We ran a mean-field microkinetic model on RPBE//rev-vdW-DF2 (worse than guessing on published processes) on thermal ALD of CoSi2 on Co/Si-terminated CoSi2(110) using CpCo(CO)2 followed by SiH3CH3 (doses: 10 Pa for 2 s then 100 Pa for 10 s, with 5 s purges) (remark: this model missed its lab check; the precursor already loosens a ligand as it lands; the model has no sink for the precursor's carbon, so any that stays limits growth; no growth of CoSi2, with solid C favoured; that may be false, as this functional puts deposition too far uphill) and found that its net Co GPC at 400 °C is 0.00 atoms/nm² and its net Si GPC at 400 °C is 0.00 atoms/nm². We ran a mean-field microkinetic model on rev-vdW-DF2 (worse than guessing on published processes) on thermal Co ALD on Co(0001) using Co(Me-amd)2 followed by Zn(C2H5)2 (doses: 10 Pa for 2 s then 100 Pa for 10 s, with 5 s purges, Me-amd: N,N'-dimethylacetamidinate) (remark: this model missed its lab check; the model has no sink for the precursor's carbon, so any that stays limits growth; saturation is unsure, as dense layers rebuild the surface; no growth of Co, with solid C favoured; that may be false, as this functional puts deposition too far uphill) and found that its net Co GPC at 200 °C is 0.00 atoms/nm², its net Co GPC at 300 °C is 0.00 atoms/nm² and its net Co GPC at 400 °C is 0.00 atoms/nm².